DFT results

When a slab model of the monoclinic Hf0.5Zr0.5O2 (110) surface (P21/c, free-standing, 8 cation layers) (hafnium planes alternating with zirconium planes, each surface having 1 oxygen atom(s) per 38 Å² cell replaced with 2 chlorine atoms apiece) is calculated with r²SCAN+rVV10 (remark: not checked against measurements), the CN_eff (cation layer 1 from the higher-E_vac side) is 5.9, the CN_eff (cation layer 2 from the higher-E_vac side) is 6.7, the CN_eff (cation layer 3 from the higher-E_vac side) is 6.7, the CN_eff (cation layer 4 from the higher-E_vac side) is 6.7, the CN_eff (cation layer 5 from the higher-E_vac side) is 6.7 and the CN_eff (cation layer 6 from the higher-E_vac side) is 6.7.
When a free-standing 8-cation-layer film of hexagonal P-3m1 La2O3 with (11-20) faces (indexed in a 3.9 × 3.9 × 6.1 Å basis, double-sided HF adsorption, 2 per side per 41 Å² cell) is calculated with r²SCAN+rVV10 (remark: not checked against measurements), the effective coordination number in cation layer 1 from the surface, averaged over both faces is 6.1, the effective coordination number in cation layer 2 from the surface, averaged over both faces is 6.5, the effective coordination number in cation layer 3 from the surface, averaged over both faces is 5.8 and the effective coordination number in cation layer 4 from the surface, averaged over both faces is 5.9.